First-principles data

Q: What does r2SCAN-L give for LaNiAu2 [Cmcm]?
A: The electronic density of states near the Fermi level (within about 0.2 eV) is 0.522 states/eV per atom.

Q: What does HISS give for the (110) surface of Zr2MnRh [P4/mmm] (9.0 Å film) (remark: doubtful: it includes the strain energy of another functional's geometry)?
A: The surface energy γ is 1.18 J m⁻².

Task: estimate the LDA result for Nb₂Mo₃(101̄1) surface [R3̄m] (film thickness 11.2 Å).
Answer: electronic density of states near the Fermi level (within about 0.2 eV) 0.851 states/eV per atom

Task: estimate the PBEsol+DMFT result for VTe2 [P-3m1].
Answer: largest local d moment surviving at long times in the paramagnet 1.219 Bohr magnetons and largest instantaneous d-electron local moment 2.202 Bohr magnetons